{"compound": "HfS2 (P-3m1) with Nb on 11.1% of the Hf sites (1.7×10²¹ cm⁻³)", "system": "bulk layered crystal, periodic array of neutral dopants, at the undoped r2SCAN+rVV10 lattice, no spin-orbit coupling", "method": "HSE06 on r2SCAN+rVV10 geometries", "remark": "not checked against measurements; its carriers are neither clearly free nor bound", "calculated mean energy of the minority-spin in-gap impurity band above the valence band maximum [eV]": 1.82, "calculated minimum energy E_min of the impurity-derived minority-spin gap states (vs. VBM) [eV]": 1.72, "calculated upper edge of the minority-spin impurity band in the gap, measured from the valence band maximum [eV]": 1.93, "occupation of the minority-spin impurity band in the band gap [%]": 0.0, "weight of the minority-spin in-gap impurity states on the Nb site [%]": 33, "degree of localisation of the minority-spin in-gap impurity band on the atoms neighbouring Nb [%]": 11}
{"compound": "InAlP2:Ge (P-4m2, [Ge] = 6.8×10²⁰ cm⁻³, 6.25% of In sites)", "system": "atomically ordered alloy, neutral dopants on a regular lattice, r2SCAN cell of the dopant-free crystal, SOC off", "method": "LAK on r2SCAN geometries", "remark": "not checked against measurements", "calculated mean energy of the minority-spin in-gap impurity band above the valence band maximum [eV]": 2.26, "calculated minimum energy E_min of the impurity-derived minority-spin gap states (vs. VBM) [eV]": 2.08, "calculated upper edge of the minority-spin impurity band in the gap, measured from the valence band maximum [eV]": 2.35, "occupation of the minority-spin impurity band in the band gap [%]": 0.0, "weight of the minority-spin in-gap impurity states on the Ge site [%]": 26, "degree of localisation of the minority-spin in-gap impurity band on the atoms neighbouring Ge [%]": 37}
{"compound": "heavily doped AlP (F-43m) with 3.12% substitution of P by Si ([Si] = 7.6×10²⁰ cm⁻³)", "system": "periodic dopant array, charge state q = 0, cell fixed to the undoped r2SCAN lattice, local symmetry -43m, no SOC", "method": "LAK on r2SCAN geometries", "remark": "not checked against measurements; another form is close in energy, and other methods may prefer it; its carriers are neither clearly free nor bound; the valence band edge is ill-defined", "calculated mean energy of the minority-spin in-gap impurity band above the valence band maximum [eV]": 0.21, "calculated minimum energy E_min of the impurity-derived minority-spin gap states (vs. VBM) [eV]": -0.05, "calculated upper edge of the minority-spin impurity band in the gap, measured from the valence band maximum [eV]": 0.39, "occupation of the minority-spin impurity band in the band gap [%]": 67, "weight of the minority-spin in-gap impurity states on the Si site [%]": 24, "degree of localisation of the minority-spin in-gap impurity band on the atoms neighbouring Si [%]": 18}